Simulation summary

compound, space group, case, theory, remark, result
ZnBeO2, I-42d, -, DFT (r2SCAN), -, volume 9 Å³ per atom
Sr3Mn2TiO9, P-3m1, 300 K, r2SCAN+U, -, lattice thermal conductivity (a) 8.2 W/(m K); lattice thermal conductivity (b) 8.2 W/(m K); lattice thermal conductivity (c) 7.7 W/(m K)
SrMgSi2, Pnma, -, DFT (r2SCAN), -, rms displacement along one axis at 0 K (Sr) 0.043 Å; rms displacement along one axis at 0 K (Mg) 0.058 Å; rms displacement along one axis at 0 K (Si) 0.053 Å
SbSeI, Pnma, -, r2SCAN with spin–orbit coupling, "The undoped crystal's own electrons and holes change the coefficient by 10 μV/K or more up to 10¹⁸ per cm³ at 900 K, and the second set's often at heavier doping and lower temperature too. Those values hang on the gap, and on giving electrons and holes the same relaxation time. r2SCAN usually makes a gap too narrow. HSE06 gives these bands a gap of 1.81 eV", undoped Seebeck coefficient (900 K) -493 μV/K
CuMnVS4, Imma, -, DFT (r2SCAN), -, mean on site force constant (Cu) 93 N/m; mean on site force constant (Mn) 159 N/m; mean on site force constant (V) 126 N/m; mean on site force constant (S) 139 N/m
LaMg2H7, P41212, -, DFT (r2SCAN), -, largest longitudinal e 0.00 C/m²; largest longitudinal d 0.0 pC/N; largest shear d 1.3 pC/N; size of hydrostatic d 0.0 pC/N; largest longitudinal g 0.0 mV m/N; largest thickness coupling k2 0.0 %
Cd3BeO4, Pmn2_1, -, DFT (r2SCAN), -, electron Frohlich coupling 0.712; electron polaron binding 44 meV; electron polaron mass 0.22 m_e; hole Frohlich coupling 1.91; hole polaron binding 121 meV; mean longitudinal polar phonon 62 meV
BaAg2MgV2O8, P-3, electrons, HSE06 with spin–orbit coupling, -, Seebeck coefficient at 900 K (doping 1e+18 per cm³) -827 μV/K; Seebeck coefficient at 900 K (doping 1e+19 per cm³) -629 μV/K; Seebeck coefficient at 900 K (doping 1e+20 per cm³) -431 μV/K; Seebeck coefficient at 900 K (doping 1e+21 per cm³) -243 μV/K
scheelite-type AgReO4, -, -, DFT (r2SCAN), -, highest phonon frequency 958 cm-1; mean phonon frequency 346 cm-1; Debye temperature of the mean phonon frequency 664 K; widest phonon gap 465 cm-1; zero point energy 64.4 meV/atom; isochoric specific heat at 298 K 0.320 J/(g K)
alpha-MgCl2, R-3m, 300 K, r2SCAN+rVV10, -, lattice thermal conductivity within one 100 nm grain (a) 8.1 W/(m K); lattice thermal conductivity within one 100 nm grain (b) 8.1 W/(m K); lattice thermal conductivity within one 100 nm grain (c) 0.89 W/(m K)
ordered Rb1.5Na0.5BeF4, P-3m1, holes, r2SCAN with spin–orbit coupling, "The holes are so heavy that they may hop rather than move in bands, which the calculation assumes", Seebeck coefficient at 600 K (doping 1e+18 per cm³) 855 μV/K; Seebeck coefficient at 600 K (doping 1e+19 per cm³) 657 μV/K; Seebeck coefficient at 600 K (doping 1e+20 per cm³) 459 μV/K; Seebeck coefficient at 600 K (doping 1e+21 per cm³) 259 μV/K
VMo3, Fm-3m, -, DFT (r2SCAN), -, rms displacement along one axis at 298 K (V) 0.059 Å; rms displacement along one axis at 298 K (Mo) 0.054 Å
PbFeGe3O7(OH)2·H2O, P21/m, -, r2SCAN+U, -, isochoric specific heat at 298 K 0.475 J/(g K)
ordered Cd0.5Zn0.5Te, P-4m2, Zn(2p3/2) photoemission peak, hybrid DFT (HSE06), -, binding energy from the valence band top 1018.71 eV
ScPoBr, Pmmn, -, r2SCAN+rVV10, -, isochoric specific heat at 298 K 0.216 J/(g K)
β-Na2S2, -, -, DFT (r2SCAN), -, rms displacement along one axis at 0 K (Na) 0.073 Å; rms displacement along one axis at 0 K (S) 0.061 Å